We ran HSE06 on a neutral aluminum-site vacancy (VAl) (site 2 of 3) in tetragonal Al4Au3La2Ge in P-4m2, #115 (30-atom host supercell, chemical potentials taken from the elemental phases) (remark: doubtful: it includes the strain energy of another functional's geometry) and found that its formation energy is 2.30 eV. We ran r2SCAN+SOC on a neutral lanthanum self-interstitial (La_i) in monoclinic Zn4Pt4La3 in C2/m, #12 (33-atom host supercell, chemical potentials taken from the elemental phases) (remark: doubtful: it includes the strain energy of another functional's geometry) and found that its formation energy is 1.51 eV. When neutral carbon at an interstitial site (C_i) in tetragonal Ga2CuV in P4/mmm, #123 (32-atom host supercell, chemical potentials taken from the elemental phases) is calculated with PET-MAD-S 1.6 (machine-learned potential), the formation energy is 1.38 eV. We ran MACE-MPA-0 (machine-learned potential) on a neutral C interstitial in ZrGe in Cmcm (24-atom cell, Zr-rich) and found that its formation energy is 1.85 eV. We ran HSE06 on a neutral lithium self-interstitial (Li_i) in monoclinic HgLi2HF6 in C2/m, #12 (30-atom host supercell, chemical potentials taken from the elemental phases) (remark: doubtful: it includes the strain energy of another functional's geometry) and found that its formation energy is -5.25 eV. We ran PET-OMat-S (machine-learned potential) on neutral antisite germanium on the carbon sublattice (GeC) (site 2 of 4) in monoclinic ordered Si0.25Ge0.75C in Cm, #8 (32-atom host supercell, chemical potentials taken from the elemental phases) and found that its formation energy is 3.59 eV. When a neutral aluminum-site vacancy (VAl) (site 3 of 5) in tetragonal Al7MgBa2 in P-4m2, #115 (30-atom host supercell, chemical potentials taken from the elemental phases) is calculated with GGA-PBEsol, the formation energy is 1.30 eV. When a neutral Ta-on-Ge antisite (site 1 of 2) in TaTi3Si2Ge2 in Pmm2 (32-atom cell, from the pure elements) is calculated with GGA-PBEsol, the formation energy is 1.05 eV. When a neutral Ge-on-Sn antisite (next to 3 Ge and 1 Sn) in SnSiGe2 in Pm (32-atom cell, from the pure elements) is calculated with optB88-vdW (remark: doubtful: it includes the strain energy of another functional's geometry), the formation energy is -0.28 eV. When a neutral tellurium-site vacancy (VTe) in tetragonal InAgTe2 in P-4m2, #115 (32-atom host supercell, chemical potentials taken from the elemental phases) is calculated with GGA-PBEsol, the formation energy is 1.94 eV. When a neutral O interstitial in Ga2MnWO8 in Cmmm (24-atom cell, from the pure elements) is calculated with HSE06 (remark: doubtful: it includes the strain energy of another functional's geometry), the formation energy is 2.53 eV. When a neutral lanthanum-site vacancy (VLa) in cubic Cu4AuLa in F-43m, #216 (24-atom host supercell, chemical potentials taken from the elemental phases) is calculated with SevenNet-0 (machine-learned potential), the formation energy is 2.80 eV. When a neutral Co vacancy (site 3 of 4) in TaNb2MoCo8 in Cm (36-atom cell, from the pure elements) is calculated with HSE06 (remark: doubtful: it includes the strain energy of another functional's geometry), the formation energy is 1.35 eV. We ran GGA-PBEsol on a neutral Ga-on-Al antisite in InGaAl2P4 in I-42m (40-atom cell, from the pure elements) and found that its formation energy is 0.37 eV. When a neutral arsenic-site vacancy (VAs) in tetragonal Sc3As2Te in I4/mmm, #139 (30-atom host supercell, chemical potentials taken from the elemental phases) is calculated with GGA-PBEsol, the formation energy is 3.37 eV. We ran r²SCAN on a neutral copper-site vacancy (VCu) in trigonal CuRh3Ti2 in P-3m1, #164 (36-atom host supercell, chemical potentials taken from the elemental phases) and found that its formation energy is 1.21 eV.